Crystal; Symmetry; Case; Functional; DOS within ~0.2 eV of EF [states/eV per atom]
In5NAs3Sb; R3m, rhombohedral; at 1 GPa; r2SCAN+SOC; 0.073